First-principles data

tetragonal (P42/nmc) Hf0.5Zr0.5O2 with Gd on 3.12% of the cation sites and Ta on 3.12% of the cation sites, stress-free, one quasi-random Hf15Zr15GdTaO64 cell | r²SCAN+rVV10 (remark: not checked against measurements; the cell is held, and may deform if free) | mean electronic dielectric constant: 4.93
polar orthorhombic ZrO2 with Ce substituting for 12.5% of the cations, stress-free, one quasi-random Zr28Ce4O64 cell | LDA (remark: not checked against measurements) | mean electronic dielectric constant: 5.80
bismuth-doped HfO2 in the polar Pca2_1 phase, Bi on 12.5% of cation sites with compensating V_O on 3.12% of O sites, stress-free, one quasi-random Hf28Bi4O62 cell | LDA (remark: not checked against measurements) | mean electronic dielectric constant: 5.39
gadolinium-doped Hf0.5Zr0.5O2 in the polar Pca2_1 phase, Gd on 18.8% of cation sites with compensating V_O on 4.69% of O sites, stress-free, one quasi-random Hf13Zr13Gd6O61 cell | PBEsol (remark: not checked against measurements; the polar phase is strongly distorted; a more distorted form of the stress-free polar phase is lower) | mean electronic dielectric constant: 5.10
tetragonal (P42/nmc) ZrO2 with La on 12.5% of the cation sites and Nb on 12.5% of the cation sites, stress-free, one quasi-random Zr24La4Nb4O64 cell | r²SCAN+rVV10 (remark: not checked against measurements; the tetragonal cell is distorted, and is tetragonal only on average) | mean electronic dielectric constant: 5.12
tetragonal (P42/nmc) Hf0.5Zr0.5O2:Fe with Fe at a cation-site fraction of 18.8% and compensating V_O at an O-site fraction of 4.69%, stress-free, one quasi-random Hf13Zr13Fe6O61 cell | r2SCAN (remark: not checked against measurements; the tetragonal cell is distorted, and is tetragonal only on average) | mean electronic dielectric constant: 5.09
(Lu, Ta)-codoped t-ZrO2 (P42/nmc) with dopants on 12.5% and 12.5% of cation sites, respectively, stress-free, one quasi-random Zr24Lu4Ta4O64 cell | r2SCAN (remark: not checked against measurements) | mean electronic dielectric constant: 5.00
(Lu, Ta)-codoped t-ZrO2 (P42/nmc) with dopants on 6.25% and 6.25% of cation sites, respectively, stress-free, one quasi-random Zr28Lu2Ta2O64 cell | HSE06 (remark: not checked against measurements) | mean electronic dielectric constant: 4.70